Calculated properties

Calculations on Ta (Im-3m) (in tension along [221], other stresses relaxed) with r2SCAN (remark: past the first instability in r2SCAN) yield a relative change in volume ΔV/V0 under 22.5% tensile strain of 7.9 %, a relative change in volume ΔV/V0 under 25% tensile strain of 9.0 %, a relative change in volume ΔV/V0 under 27.5% tensile strain of 10.1 %, a relative change in volume ΔV/V0 under 30% tensile strain of 11.0 %, a relative change in volume ΔV/V0 under 32.5% tensile strain of 11.7 % and a relative change in volume ΔV/V0 under 35% tensile strain of 12.1 %.
With r²SCAN+rVV10//PBE0-D3(BJ), we obtain for the gas-phase reaction Al(CH3)BrCl → AlBr + CH3Cl (remark: the same calculation in ωB97M-V missed its lab check on main-group barriers) a one-step enthalpy of activation, 298 K of 410.3 kJ mol⁻¹.
With optB88-vdW on rev-vdW-DF2 geometries, we obtain for an ordered monolayer of the phosphonic acid C2H7O3P (R-PO(OH)2 → RPO3H* + H*, R = ethyl, H* on a surface anion) on clean monoclinic HfO₂(001) (remark: not checked against measurements; a small difference, which magnifies errors; at one density or more, protons moved, so the layer isn't quite the equation's product; at one density or more, includes a rearrangement of the surface) a ΔE_rxn per additional molecule for a coverage change from 2.53 to 3.79 nm⁻² (exothermic if negative) of -3.0 eV.
Calculations on the reaction Ru(cyclo[CCHCHCHCHCH])* → Ru* + cyclo[CCHCHCHCHCH]* on Ru/Si-terminated CsCl-type RuSi(110) with r²SCAN+rVV10//rev-vdW-DF2 (remark: this method puts whole depositions too far uphill) yield a surface reaction energy ΔE, each adsorbate in its own cell of 0.53 eV.
With scalar-relativistic LDA, we obtain for an isolated pair of neutral Se and Ru atoms (lowest electronic state found, relative to the separate atoms) (remark: not checked against measurements) a two-body interaction energy at 0.7 Å separation of 692.1 eV, a two-body interaction energy at 0.8 Å separation of 425.4 eV, a two-body interaction energy at 0.9 Å separation of 266.7 eV, a two-body interaction energy at 1 Å separation of 166.7 eV, a two-body interaction energy at 1.1 Å separation of 102.6 eV and a two-body interaction energy at 1.2 Å separation of 62.01 eV.
Calculations on a C atom (in C3H6O2; bonded to 2 O and C, and to Si of the surface) of reacted EtCOOH (inserted into a surface Si-Si bond) on Si(100)-(2×1), with one Cl on each dimer atom (coverage 0.85 per nm²) with HSE06 ΔSCF on r²SCAN+rVV10 geometries (remark: not checked against measurements; other products may be lower) yield a core-level C 1s binding-energy shift (relative to C bonded to 2 O and C in gaseous EtCOOH) of -2.63 eV.
With scalar-relativistic r²SCAN, we obtain for a pair of neutral Tc and Hg atoms in vacuum (classical trajectories on the repulsive branch of the lowest potential curve found, at the stated c.m. energy) (remark: not checked against measurements) a momentum transfer cross-section σmt at a collision energy of 100 eV of 5.47 Å², a momentum transfer cross-section σmt at a collision energy of 300 eV of 3.52 Å², a momentum transfer cross-section σmt at a collision energy of 1000 eV of 2.06 Å² and a momentum transfer cross-section σmt at a collision energy of 3000 eV of 1.16 Å².
With LAK + Landauer transport, we obtain for the fcc Cu(111) / fcc Rh(111) junction (listed from the bottom up, matched at 13:12 surface cells, strained by up to 1.1%, each crystal's close-packed rows turned from the last one's by 16°) (remark: the same calculation in r2SCAN missed its lab check; an idealized interface) an areal resistance of 0.418 fΩ m², a mean electron reflectance for upward incidence from the lower Cu of 17.5 %, a mean electron reflection probability for incidence from the upper Rh of 59.4 % and a Landauer–Büttiker conductance per unit area of 0.9195 ×10¹⁵ S/m².
With transition-state theory on rev-vdW-DF2//r²SCAN+rVV10, we obtain for (cyclopentadienyl)tris(dimethylamido)hafnium adsorbed on a full inhibitor layer of benzotriazole (bound by benzotriazole → C6H5N3*; 1.9 per nm²), less one molecule per cell, on bare Ru(0001) surface (1.57 nm² supercell, gas pressure 10 Pa) (remark: not checked against measurements; with estimated vibrations) a log₁₀ of the equilibrium fractional surface coverage of the undissociated molecule at 250 °C, reactions excluded of -7.5.
With B2GP-PLYP-D3(BJ)//ωB97X-D3(BJ), we obtain for gaseous IrCp(C2Me2)(CO) (name: (2-butyne)(carbonyl)(cyclopentadienyl)iridium) (remark: not checked against measurements) a vertical ionization potential of 7.36 eV, an adiabatic ionization energy of 6.93 eV, an adiabatic electron affinity (anion optimises to a rearranged structure) of 0.14 eV and a vertical photodetachment energy of the anion in its rearranged form of 1.95 eV.
Calculations on a F substitutional on O in C-type O₃Sc₂ (charge -1, atom: Sc with 5 O at 2.04 to 2.26 Å and 1 F at 2.60 Å, 2.6 Å from the defect) with r²SCAN ΔSCF (remark: such values missed their lab check, which had only other elements) yield a ΔEB(Sc 2p) relative to the same site in the perfect lattice of -2.37 eV, a Sc 2p core-level binding energy shift relative to the average over Sc sites in the perfect crystal of -2.40 eV, an initial-state contribution to the Sc 2p core-level shift relative to the same site in the perfect crystal of -1.16 eV and a core-hole screening component of the scandium 2p XPS chemical shift vs. the same crystallographic site in the defect-free crystal of -1.21 eV.
Calculations on a regular Si atom (as a self-trapping site) near the interface of monoclinic HfO2(001) on amorphous SiO2 (distance to interface 1 = 0.6 Å, in a-SiO₂, O coordination number 4) with HSE06 (remark: one site in one model; the carrier is trapped on other atoms nearby; this method missed its lab check) yield an isotropic 177Hf hyperfine splitting constant of the atom bearing the most spin density, in the -1 charge state of -37.5 MHz.
Calculations on an O atom (bonded to 1 Ga and 2 Zn; 3.41 Å from the defect) at interstitial H (charge -1; as H on metal; nearest metals Ga at 1.6 Å, Zn at 2.0 Å, Zn at 2.4 Å, Ga at 3.1 Å and Zn at 3.1 Å) in a-InGaZnO₄ cooled at a rate of 3 × 10¹² K/s with r2SCAN (remark: such values missed their lab check; a learned potential made the glass; usually not the lowest form at this charge) yield a ¹⁷O NMR quadrupolar coupling parameter C_Q of -3.93 MHz and an electric-field-gradient (EFG) asymmetry η of 0.66.
Calculations on tetragonal (P42/nmc) ZrO2 with Yb on 18.8% of the cation sites and compensating vacancies on 4.69% of the O sites (stress-free, one quasi-random Zr26Yb6O61 cell) with LDA (remark: not checked against measurements; the tetragonal cell is distorted, and is tetragonal only on average; nearer to cubic than to tetragonal) yield a tr(ε∞)/3 of 5.31.
Calculations on the gas-phase dissociative ionization e⁻ + GeMe3(NEt2) → GeMe2(NEt2)⁺ + CH3 + 2 e⁻ with r²SCAN-D4//ωB97X-D3(BJ) (remark: not checked against measurements) yield a thermochemical threshold at 0 K of 8.60 eV.
Calculations on the reaction Hf* + 4 F* + 3 CH4(g) → Hf vacancy + HfF(CH3)3(g) + 3 HF(g) at a top Hf atom (originally bonded to 6 F) on amorphous HfF4 (1.39 nm² cell) with RPBE//r²SCAN+rVV10 (remark: r2SCAN+rVV10 missed its lab check on which materials etch; one site of one small amorphous model) yield an overall reaction energy per atom removed of 7.72 eV.
With r²SCAN+rVV10, we obtain for atomic Cl adsorbed on Ge(100)-(2×1), with one Cl on each dimer atom (coverage 0.78 per nm²) (remark: a self-trapped state could be lower; the gap nearly closes, so it's sensitive to the cell and method; a bond of the surface opens) a surface deformation energy of 1.97 eV, an interaction energy of the strained adsorbate and surface in the distortion/interaction analysis of -3.55 eV, a nonlocal dispersion contribution to the adsorption energy of -0.20 eV, a zero-point energy change upon adsorption (ΔZPE) of 0.03 eV and a harmonic wavenumber of the highest-frequency adsorbate mode of 407 cm^-1.
Calculations on scandium replacing one aluminum atom in the outermost layer of the (110) surface of NiAl terminated by aluminum and nickel with rev-vdW-DF2 (remark: this method missed its lab check on pure metals) yield a ΔE_sub (Sc from Sc(s), Al to Al(s)) of -0.26 eV and a solute segregation energy (zero at the corresponding site 4.2 Å deep, negative where this site is more stable) of -0.73 eV.
With r²SCAN+rVV10, we obtain for charge-compensated La/Ce co-doped polar orthorhombic Hf₀.₅Zr₀.₅O₂ (Pca2_1) with La on 12.5% and Ce on 6.25% of cation sites and vacancies on 3.12% of O sites (fully relaxed, single Hf₁₃Zr₁₃La₄Ce₂O₆₂ SQS) (remark: not checked against measurements; the polar phase is strongly distorted) a B_VRH of 203 GPa and a modulus of rigidity (Hill average) of 88 GPa.
With rev-vdW-DF2, we obtain for splitting of P(CH₃)₃* into co-products P(CH₃)₂* and CH₃* on the (111) face of copper a dTS(C-P), breaking bond of 2.58 Å, an abs(ν_imag) at the TS, rigid slab of 226 cm^-1, a Bader charge on the adsorbate in the transition state (net) of -0.02 e and a ZPE correction to the forward barrier of -0.08 eV.
Calculations on the splitting of the silicon model compound Si(OH)₃-SiH₂OH at the Si-Si bond by the HF₂⁻ anion in water (associative attack at 1 molar etchant, with 3 more water molecules included explicitly) with r²SCAN-D4/SMD//B3LYP-D4 (remark: this method missed its lab check) yield an activation free energy at 25 °C (largest rise from the reactants or any earlier minimum) of 68.6 kJ mol⁻¹ and a log10(k_Eyring/s⁻¹) per bond at 25 °C with 1 mol/L etchant of 0.8.
Calculations on a short-circuited Ru(0001)/Hf₀.₅Zr₀.₅O₂(111)/Ru(0001) capacitor with a polar Pca2_1 film (6 cation planes thick, ordered alloy, hcp Ru strained to fit the film, abrupt single-domain model, polarization counted from cubic fluorite, with 1 O added for each outermost cation at its top interface, polarized toward the top interface, at the interface that the polarization points toward) with r²SCAN+rVV10 (remark: not checked against measurements) yield an interfacial Hf–Ru contact density (Hf in the film, Ru in the electrode) of 8.8 per nm², a smallest interatomic separation between film-side Hf and electrode-side Ru of 3.70 Å and an avg. contact length, film Hf to electrode Ru of 3.74 Å.
Calculations on a Si atom (in Cl4HOSi2; bonded to 3 Cl and Si) of the adsorbed product of the step O-Si(SiCl3)Cl2* + H2O → O-Si(SiCl3)Cl(OH)* + HCl (earlier: Si2Cl6 binds at O-H and loses Cl as HCl; SiCl3 = trichlorosilyl) on α-cristobalite SiO2(101) with 4.9 single silanols per nm² (coverage 0.61 per nm²) with HSE06 ΔSCF on r²SCAN+rVV10 geometries (remark: not checked against measurements; the product may have lower forms) yield a Si 2p3/2 XPS chemical shift referenced to the Si atom bonded to Si and 3 Cl in the free Si₂Cl₆ molecule of -0.43 eV.
Calculations on the post-reactive complex for PtCl₂(CO)₂ + AlH₃ → PtHCl(CO)₂ + AlH₂Cl (ligand exchange, gas phase) (singlet state) with ωB97X-D3(BJ) yield a d(Al–Cl) for the bond formed by the reaction of 2.14 Å and a Mayer bond order for the aluminum–chlorine bond established in the course of the reaction of 1.03.
Calculations on Si0.5Ge0.5(100)-(2×1), with one H on each dimer atom, after adsorbing 4.9 HF per nm² (1.23 nm² cell) with r²SCAN+rVV10 (remark: a rebuilt layer, which a real surface needn't reach; one random arrangement of the alloy) yield a mean net atomic charge (Bader) before modification, surface Ge that gains 1 added H neighbors of -0.09 e, a mean Bader charge of surface Ge bonded to 1 added H, after modification of 0.26 e, a mean length of the intact back bonds to Ge, Si before the modification (surface Ge bonded to 1 H of the added atoms) of 2.426 Å and a mean length of the intact back bonds to Ge, Si after the modification (surface Ge bonded to 1 H of the added atoms) of 2.401 Å.
With scalar-relativistic r²SCAN, we obtain for a pair of neutral B and K atoms in vacuum (unrestricted formalism, lowest electronic state obtained) a Nα − Nβ at R = 0.3 Å of 0.00, a Nα − Nβ at R = 0.35 Å of 0.00, a Nα − Nβ at R = 0.4 Å of 0.00, a Nα − Nβ at R = 0.45 Å of 0.00, a Nα − Nβ at R = 0.5 Å of 0.00 and a Nα − Nβ at R = 0.6 Å of 2.
With rev-vdW-DF2, we obtain for CO-for-S substitution in a suspended 2H-MoS₂ monolayer a ground-state charge for electron chemical potential at midgap of 0.00 e.
With PBEsol on r²SCAN geometries, we obtain for Ag diffusion by exchange with a vacancy in AlCTi₂ (P6₃/mmc) (Al-site substitutional–vacancy pair, vacancy also on the Al site) (remark: the same calculation in r2SCAN missed its lab check) a diffusion activation energy at constant vacancy concentration of 0.74 eV.
Calculations on a Sb substitutional on Hf in HfO₄Zr (Pc) (ordered phase of the alloy, minimum-energy defect configuration at each q) with r2SCAN (remark: not checked against measurements) yield a relaxation volume of the defect with charge +1, electron chemical potential at the VBM of 1.1 Å3, a V_rel (q = +1, EF = CBM) of 3.2 Å3, a slope of defect formation energy vs. (001) biaxial tensile strain, charge state +1, Fermi level at VBM of -38 meV/% and a formation energy strain slope, uniaxial tension ∥ [100], q = +1, EF − E_VBM = 0 of -66 meV/%.
Calculations on a CH₂C(CH₂)NCHCH surface species on NiSi(010) with Ni and Si in the outermost layer (axis lengths b < a < c) with r²SCAN+rVV10//rev-vdW-DF2 (remark: the same calculation in rev-vdW-DF2 missed its lab check) yield a ΔE_form with CH₄, NH₃ and H₂ gases as the energy reference of 4.44 eV.
With r²SCAN on r²SCAN+rVV10 geometries, we obtain for one CH4 molecule in hydrogenated amorphous silicon nitride (a-SiN:H, 20 at.% H, Si₄₄N₆₂H₂₆ supercell) (one amorphous cell, at its Si6N6 ring bottleneck, nearest atom 0.89 Å from the center in the gas-free matrix, minimum penetrant–matrix distance H–N 1.86 Å) (remark: not checked against measurements; the glass is a bond-switching model) an activation energy of permeability (peak of the lowest-barrier path across the glass, gas-phase reference) of 4.85 eV and a migration barrier from the lowest-energy site to the highest saddle point on the most favorable path through the glass of 5.02 eV.
Calculations on the gas-phase dissociative electron attachment e⁻ + OCH3 → CH3⁻ + O (parent molecule: methoxy radical) with r²SCAN-D4//ωB97X-D3(BJ) (remark: not checked against measurements) yield a thermochemical threshold at 0 K of 4.02 eV.